Calculated properties

| compound | symmetry | theory | average P-site bond length (first coordination sphere) [Å] |
|---|---|---|---|
| Ga2InBP4 | Pm | DFT-PBEsol | 2.269 |
| Hf₅P₅O₂ | C2/m | DFT-PBE | 2.624 |
| Cd₂Si₂P₃I₃ | Cm | rev-vdW-DF2 | 2.573 |
| ordered In₀.₇₅Ga₀.₁₂₅Al₀.₁₂₅P | Pm | DFT-PBEsol | 2.499 |